Calculated properties

DD-PBE0 run on N_O in a-InGaZnO4 (cooling rate 270 K/ps), avg. over sites (remark: a learned potential made the glass; not checked against measurements, and a related check on crystals missed; a single hole may be bound too weakly) finished: effective correlation energy U = -0.10 eV
r2SCAN on r2SCAN+rVV10 geometries run on F-terminated amorphous SiO2 (4.1 F nm⁻²), surface Si atom (bonded to 3 O, and to Cl of the adsorbate; 3.3 Å below the adsorbate-free surface's top heavy atom) beside reacted MoOCl4 (split into Cl3MoO (on O) and Cl (on Si)), surface coverage 0.69 nm⁻² (remark: one small patch, and a learned potential made the glass; the surface is metastable, as it has a lower form; other products may be lower) finished: net Bader charge of the silicon atom in the ground state = 3.16 e, Bader atomic charge q(Si) in the core-hole final state, hole charge counted = 3.22 e
PBEsol ΔSCF on r2SCAN+rVV10 geometries run on HfO2(-111) (monoclinic, clean surface), C atom (in C5HF6O2; bonded to O and 2 C; one of 2 alike) of reacted hexafluoroacetylacetone (enol) (split into C5HF6O2 (on Hf) and H (on O)), surface coverage 0.76 nm⁻² (remark: its lab check passed, but had no case like this; other products may be lower; less sure, as electrons probably drifted into a level that the hole pulls down) finished: C 1s core-electron binding energy (CEBE) from the adsorbate-free substrate's vacuum level on a scale anchored to one measured line = 292.81 eV